| Formula | Symmetry | System | Method | Remark | Average electron effective mass [m₀] |
|---|---|---|---|---|---|
| Pt4HfS4Se6 | Cm | sheet, 2 layers | optB88-vdW | - | 0.58 |
| In5P4Sb | Cm | - | r2SCAN+D3(BJ)-ATM | - | 0.06 |
| Zn2HgCdSe4 | Pm | - | GAM | doubtful: the gap is so narrow that the bands may be inverted | 0.03 |
| InAl2As3 | Pmn21 | - | r2SCAN+rVV10 | - | 0.33 |
| SbSe2 | C2/m | - | rev-vdW-DF2 | doubtful | 0.19 |
| H3CdSI3 | P1 | - | r2SCAN+rVV10 | - | 0.31 |
| Zn4CdSe4Te | I-4m2 | - | PBEsol | - | 0.08 |
| Ca2Ga2O5 | Ima2 | - | N12 | - | 0.33 |
| Ag2Sc2Sr2Te3Se3 | Amm2 | - | mTASK | - | 0.84 |
| P2WO8 | P-3m1 | - | HSE06 | - | 0.68 |
| CaBaAs2 | P-6m2 | - | HISS+SOC | - | 0.22 |
| ScGa2F9 | P-3m1 | - | HSE06 | - | 0.57 |
| MgHgCdO3 | Cc | - | PBEsol | doubtful: the gap is so narrow that the bands may be inverted | 0.09 |
| K2Fe2AlGaH12 | C2 | - | v2-sregTM | - | 1.38 |
| lutetium oxyselenide (Lu2O2Se) | P6_3/mmc | - | r2SCAN+D3(BJ) | - | 0.43 |
| MgZnGe2P4 | I-4 | - | HSE06 | doubtful | 0.23 |